{"formula": "amorphous oxide with a metal composition of In:Ga:Zn = 4:1:1", "case": "O atom (bonded to 3 In; 3.18 Å from the defect) at interstitial H (charge -1; as H on metal; nearest metals Zn at 1.7 Å, In at 1.8 Å, Ga at 2.8 Å, In at 3.3 Å and In at 3.4 Å)", "xc": "r2SCAN", "remark": "not checked against measurements; a learned potential made the glass; usually not the lowest form at this charge; without the cell's charged background, about 0.2 eV higher per unit of positive charge; with the core hole its sign may differ", "initial-state O 1s binding-energy shift (relative to its element's mean in the defect-free film) [eV]": -0.27, "initial-state O 1s binding-energy shift (relative to the same atom without the defect) [eV]": -0.01}